DFT results

Formula  Space group  System  Functional  Remark  Result  experimental value
C2 Mn6 O1  #113  -  r²SCAN  -  theoretical density 6.072 g/cc; mean NN distance 1.980 angstrom; unit cell dimension a 4.757 angstrom; lattice parameter c 8.933 angstrom  -
Cd3 S1 Te2  #44  (001) plane strained biaxially by -3%, remaining dimensions unchanged  r²SCAN  -  electron effective mass 0.11 m_e  -
SnTe₂ (tin ditelluride)  #186  -  MS-B86bl  doubtful: it includes the strain energy of another functional's geometry  formation energy per atom -0.09 eV/atom  -
LuB₁₂ (lutetium dodecaboride)  #225  -  r²SCAN  -  calculated band gap 0.00 eV  band gap 0 eV (a metal, no gap)